FeB-type titanium monosilicide [Pnma], (001) surface plane, 10.0 Å film by PBE => E_surf 2.4 J/m2
Ni2SiGe [Pmc21], (010) surface plane, 11.5 Å film by MACE-MPA-0 (machine-learned potential) => E_surf 1.9 J/m2
ZrSnS4 [Imma], (110) surface, 10.3 Å film by optB88-vdW (remark: doubtful: it includes the strain energy of another functional's geometry) => E_surf 0.5 J/m2
Pt2Nb [Immm], (010) surface plane, 5.9 Å film by PET-OMAD-S (machine-learned potential) => E_surf 2.8 J/m2
cubic strontium disilicide, (001) surface plane, 9.7 Å film by PBEsol => E_surf 1.0 J/m2
ferroelectric orthorhombic hafnium(IV) oxide, (100) surface plane, 5.2 Å film by r2SCAN (remark: doubtful: it includes the strain energy of another functional's geometry) => E_surf 1.5 J/m2
InSc2Y2N5 [I4/mmm], (110) surface plane, 7.1 Å film by PBE => E_surf 0.9 J/m2
Ru2BaP2 [I4/mmm], (101) surface plane, 7.6 Å film by MACE-MPA-0 (machine-learned potential) => E_surf 1.3 J/m2